formula	symmetry	functional	computed G0W0+SOC direct band gap [eV]	computed offset of the smallest direct gap above the band gap in G0W0 with SOC [eV]
NaLiSO4	I-4	G₀W₀@r2SCAN (without spin-orbit coupling, for such light atoms)	10.37	0.57
Hg3Te2I2	R32	G₀W₀@r2SCAN (with r2SCAN's spin-orbit coupling added)	2.50	0.00
BaWO4	Cmc21	G₀W₀@r2SCAN (with r2SCAN's spin-orbit coupling added)	3.98	0.24
KIrS2	R-3m	G₀W₀@r2SCAN (with r2SCAN's spin-orbit coupling added)	2.36	0.13